Calculated properties

- A15 triniobium aluminide [Pm-3n], Lu at the Nb position (Lu_Nb), doped with 16.7% lutetium: DFT (r2SCAN) mean density of states in a window of roughly ±0.4 eV centred on EF 1.096 states/eV per atom
- Zn3GeSb4 [I-42m], neutral Ge-on-Zn antisite (site 1 of 2), 32-atom cell: r2SCAN+SOC mean density of states in a window of roughly ±0.4 eV centred on EF 0.375 states/eV per atom
- Ag6Zn6Sn [C2/m], Ga substituting for Zn (site 1 of 2), 1 in 12: DFT (PBEsol) mean density of states in a window of roughly ±0.4 eV centred on EF 0.256 states/eV per atom
- tetragonal Ga4ZnPd3Sr2 [P-4m2]: BEEF-vdW mean density of states in a window of roughly ±0.4 eV centred on EF 0.509 states/eV per atom
- SnPb4Se5S [C2/m]: DFT (r2SCAN) mean density of states in a window of roughly ±0.4 eV centred on EF 0.306 states/eV per atom
- MgAg14Al [Amm2], neutral Ag vacancy (site 2 of 7), 32-atom cell: DFT (r2SCAN) (remark: doubtful) mean density of states in a window of roughly ±0.4 eV centred on EF 0.301 states/eV per atom
- α-tin [Fd-3m], Ti substitutional (Ti_Sn), 1 in every 32 substituted: BEEF-vdW mean density of states in a window of roughly ±0.4 eV centred on EF 0.257 states/eV per atom
- orthorhombic Cu4TeSe5 [Pmmn]: vdW-DF3-opt2 mean density of states in a window of roughly ±0.4 eV centred on EF 0.580 states/eV per atom